DFT results

At the vdW-DF level, tungsten vanadium telluride (WVTe4) (Cmm2, orthorhombic) (remark: doubtful: it includes the strain energy of another functional's geometry) shows an E_form of 0.00 eV atom⁻¹.